First-principles data

Calculations on KAgBr2 (P-3m1) with PET-OMat-S (machine-learned potential) yield a V/N of 30.5 A^3/atom.
With DFT-PBEsol, we obtain for trigonal GaInO6Sc2 (P-3m1, No. 164) (ε_biax = +1% in the (0001) plane) (remark: without LO-TO splitting) a maximum zone-center phonon frequency (no LO-TO splitting) of 628 cm⁻¹.
Calculations on cubic OSZr (F-43m, No. 216) with WC yield a hole effective mass mh* harmonically averaged over directions of 0.570 m0.
With vdW-DF2, we obtain for Ag5NiSn2 (Pmm2) (at 6 GPa) a V/N of 19.4 A^3/atom.
With PET-OMat-S+D3(BJ) (machine-learned potential), we obtain for SnGeSe4 (I-4) (remark: doubtful: it relaxed to a cell whose proportions differ from the given one's by over 8%) a V/N of 27.8 A^3/atom.
With DFT (LDA), we obtain for face-centered cubic Ti (remark: doubtful: it includes the strain energy of another functional's geometry) a structural energy difference relative to the P6/mmm form of 76.30 meV/atom.
Calculations on orthorhombic O6SnSr2Zr (Amm2, No. 38) with rigid-ion Morse (force field) (remark: doubtful) yield a V/N of 14.0 A^3/atom.
Calculations on rhombohedral C5Cr4Ta (R-3m, No. 166) (ferromagnetic) with DFT-PBEsol (remark: doubtful) yield a near-Fermi-level density of states (DOS, window half-width ≈ 0.2 eV) of 0.681 states/eV per atom and a spin polarisation in the vicinity of the Fermi level of 36.06 %.
With DFT-r2SCAN, we obtain for monoclinic FeMnO6Sb2 (C2/c, No. 15) a maximum site-projected spin moment of 4.070 Bohr magnetons.
With DFT-PBEsol, we obtain for monoclinic Mo2S8SnTi (C2/m, No. 12) (+0.75% strain applied along the [100] axis) a near-Fermi-level density of states (DOS, window half-width ≈ 0.4 eV) of 0.472 states/eV per atom, a strain energy of 0.293 meV/atom and a uniaxial stress σ (positive in tension) of 0.565 GPa.
Calculations on K3ErI6 (Fm-3m) with DFT-PBE yield a heat of formation of -1.44 eV atom⁻¹.
With GW (G0W0 from PBE), we obtain for cubic perovskite KMgF3 (Pm-3m) (-1% biaxial strain in the (110) plane) a calculated smallest direct gap of 11.46 eV.